DFT results

Calculations on barium bismuth sulfide (BaBi2S4) (R-3m) with B3LYP yield a calculated band gap of 2.14 eV. Calculations on potassium tantalum arsenide (KTaAs2) (I-42d) ((001)-plane biaxial strain: +0.8%) with evGW@r²SCAN yield a calculated band gap of 1.19 eV. With PBEsol, we obtain for iron telluride (FeTe) (P6_3/mmc) (remark: without LO-TO splitting) a maximum zone-center phonon frequency (no LO-TO splitting) of 207 1/cm. With mBEEF, we obtain for the Sr-Mg-Al compound SrMgAl4 (P6/mmm) (uniaxial strain ε = +2% along [11-20]) a cell volume per atom of 22.5 A^3/atom. Calculations on the In-Zn compound InZn (I4_1/amd) (constrained to the InSn lattice) with vdW-DF-cx yield a density of states within about 0.2 eV of the Fermi energy of 0.483 states/eV per atom and an average v_F of 12.05 10⁵ m/s. With PBEsol, we obtain for barium gallium hydride (BaGaH5) (F-43m) a min. optical phonon freq. at Γ (imag. as negative) of 124.2 1/cm. Calculations on MoHfTaC3 (Imm2) with PBEsol yield a ΔE_f of -0.55 eV atom⁻¹. Calculations on the Cr-Ga compound Cr2Ga (I4/mmm) with HSE06 yield a density of states within about 0.2 eV of the Fermi energy of 0.442 states/eV per atom, an average v_F of 5.027 10⁵ m/s, a polycrystalline shear modulus in the Voigt-Reuss-Hill approximation of 129.5 GPa, a VRH-averaged elastic modulus E of 323.1 GPa, a stiffness matrix element C11 of 403.9 GPa and a stiffness matrix element C12 of 127.6 GPa. With PBEsol, we obtain for K5AuP2 (R-3m) (remark: doubtful) a static dielectric constant κ of 14.7. With r²SCAN, we obtain for Ga3AlN2As2 (Cmm2) a min. optical phonon freq. at Γ (imag. as negative) of 104.2 1/cm. Calculations on lutetium cobalt germanide (LuCo2Ge2) (I4/mmm) (uniaxial strain ε = -1.5% along [001]) with MACE-MPA-0 (machine-learned potential) yield a strain energy E_s of 1.428 meV/atom and a σ (uniaxial, tension positive) of -1.969 GPa. Calculations on gallium aluminum bismuth antimonide (GaAlBiSb) (Cc) ([001]–[010] shear strain: +1.5%) with r²SCAN yield a min. optical phonon freq. at Γ (imag. as negative) of 48.43 1/cm. With r²SCAN, we obtain for Ga3AlAsSb3 (Pmm2) (+1.2% biaxial strain in the (100) plane) a cell volume per atom of 27.8 A^3/atom. With LDA, we obtain for the Pd-Cu-Au-In compound Pd3Cu2AuIn6 (R-3) a density of states within about 0.4 eV of the Fermi energy of 0.403 states/eV per atom and an alloy formation enthalpy from the P-3m1 parent compounds PdAuIn2 and PdCuIn2 of 9.114 meV/atom. Calculations on K2H2SSe (Pm) with AFQMC yield a crystal binding energy relative to isolated atoms of 2.882 eV atom⁻¹. With HSE06, we obtain for Nb2MoRu (Fm-3m) a density of states within about 0.2 eV of the Fermi energy of 0.321 states/eV per atom and an average v_F of 4.904 10⁵ m/s. With r²SCAN, we obtain for α-FeSi2 (uniaxial strain ε = -1% along [001]) a lattice parameter along the a axis of 2.686 Å, a c-axis lattice parameter of 5.057 Å, a volumetric mass density of 5.099 g cm⁻³, a mean nearest-neighbour distance of 2.325 Å, a shortest bond length from Fe to its first coordination sphere of 2.342 Å and a largest Fe–ligand distance in the first coordination shell of 2.342 Å. In the lab, unstrained FeSi2 (ferdisilicite (tetragonal), P4/mmm) shows a density of 4.99 g/cm³. In the lab, unstrained FeSi2 (tetragonal, P4/mmm) shows a = 2.7, c = 5.11 Å. With PBEsol, we obtain for potassium lithium iodide (K3Li2I5) (Imm2) a bulk modulus of 13 GPa. With r²SCAN, we obtain for CsBrCl2 (R-3m) (remark: without LO-TO splitting) a maximum zone-center phonon frequency (no LO-TO splitting) of 270 1/cm. With PBEsol, we obtain for rubidium lithium cadmium oxide (RbLiCd3O4) (Cm) (remark: doubtful: two programs disagree under PBEsol) a directional harmonic mean hole mass ⟨1/m_h*⟩⁻¹ of 0.734 m_e. Calculations on Ge3Sn (C2/m) with PBEsol (remark: without LO-TO splitting) yield a maximum zone-center phonon frequency (no LO-TO splitting) of 268 1/cm. With WC, we obtain for the Ca-Ag-Zn-Al compound CaAgZnAl2 (Imm2) (constrained to the SrAgZnAl2 lattice) a density of states within about 0.2 eV of the Fermi energy of 0.452 states/eV per atom. Calculations on NaMnO2 (P2/c) with PBEsol yield a lattice parameter along the a axis of 2.827 Å, a lattice parameter b of 6.284 Å, a c-axis lattice parameter of 5.542 Å, a volumetric mass density of 4.301 g cm⁻³, a mean nearest-neighbour distance of 2.010 Å and a β (conventional cell) of 120.5 °. Measurements on NaMnO2 (β, Pmmn) find a density of 4.2 g/cm³. With PET-OMat-S+D3(BJ) (machine-learned potential), we obtain for silver copper aluminum sulfide (AgCuAl2S4) (I-42m) a cell volume per atom of 19.3 A^3/atom. Calculations on W4Pt (R-3m) (on the lattice of V4Pt) with PBEsol yield a ρ(300 K) of 21.0 uOhm cm. Calculations on rubidium copper gold carbide (Rb2CuAuC4) (Pmmm) with HSE06 yield a volumetric mass density of 3.692 g cm⁻³, a mean nearest-neighbour distance of 1.927 Å, a lattice parameter along the a axis of 4.937 Å, a lattice parameter b of 5.176 Å, a c-axis lattice parameter of 8.438 Å and an average bond length from Cu to its 2 closest atoms of 1.848 Å. Calculations on barium ruthenium iron selenide (BaRuFeSe6) (P312) with r²SCAN (remark: doubtful: it relaxed to a cell whose proportions differ from the given one's by over 8%) yield a density of states within about 0.2 eV of the Fermi energy of 0.432 states/eV per atom, a spin polarization P close to the Fermi level of 23.60 %, a stiffness matrix element C11 of 60.56 GPa, a stiffness matrix element C12 of 45.40 GPa, a stiffness matrix element C13 of 27.54 GPa and a stiffness matrix element C33 of 46.28 GPa. Calculations on lithium bismuth hydride (LiBiH6) (P312) with PBEsol yield a cell volume per atom of 10.0 A^3/atom. With r²SCAN+rVV10, we obtain for LaPtSi (Fdd2) a density of states within about 0.4 eV of the Fermi energy of 0.614 states/eV per atom. With PBEsol, we obtain for Sb3AlN3As (Pm) a min. optical phonon freq. at Γ (imag. as negative) of 42.36 1/cm. Calculations on barium actinium gallium oxide (BaAcGaO4) (I4mm) with MACE-MPA-0 (machine-learned potential) (remark: without LO-TO splitting) yield a maximum zone-center phonon frequency (no LO-TO splitting) of 504 1/cm. Calculations on Ag2CaSrCl6 (R3) with PBEsol (remark: without LO-TO splitting) yield a maximum zone-center phonon frequency (no LO-TO splitting) of 230 1/cm.